Computed values

InScO3 [R3c]
functional: MACE-MPA-0 (machine-learned potential)
ΔEf: -2.7 eV/atom

Al3Ga2P3As2 [Cm]
functional: PBE+D3(BJ)
remark: doubtful: it includes the strain energy of another functional's geometry
ΔEf: -0.4 eV/atom

Ge2BiSbTe5 [Cm]
functional: DFT-LDA
remark: doubtful: it includes the strain energy of another functional's geometry
ΔEf: -0.1 eV/atom

InGa3As3Sb [Cm, No. 8]
functional: WC
remark: doubtful: it includes the strain energy of another functional's geometry
ΔEf: -0.2 eV/atom

ordered Ge0.5Si2.5N4 [Pm, No. 6]
functional: PW91
remark: doubtful: it includes the strain energy of another functional's geometry
ΔEf: -0.9 eV/atom

half-Heusler ScNiSb
functional: DFT-LDA
remark: doubtful: it includes the strain energy of another functional's geometry
ΔEf: -0.9 eV/atom

MoIr [R-3m, No. 166]
functional: r2SCAN+rVV10
remark: doubtful: it includes the strain energy of another functional's geometry
ΔEf: -0.1 eV/atom

ordered W0.5Mo0.5N [P3m1, No. 156]
functional: DFT (PBE)
remark: doubtful: it includes the strain energy of another functional's geometry
ΔEf: -0.3 eV/atom